## amorphous InGaZnO4 of low density (5.24 g/cm³), O atom (bonded to 2 In and 1 Ga; 2.64 Å from the defect) at interstitial H (charge -1; as H on metal; nearest metals Zn at 1.8 Å, In at 1.9 Å, In at 2.8 Å, Ga at 2.8 Å and In at 3.1 Å)
r²SCAN results
remark: not checked against measurements; a learned potential made the glass; usually not the lowest form at this charge; without the cell's charged background, about 0.2 eV higher per unit of positive charge; with the core hole its sign may differ
initial-state O 1s core-level shift (CLS) from the mean O binding energy in the defect-free film: -0.15 eV
initial-state ΔBE(O 1s) vs. the same atom without the defect: 0.03 eV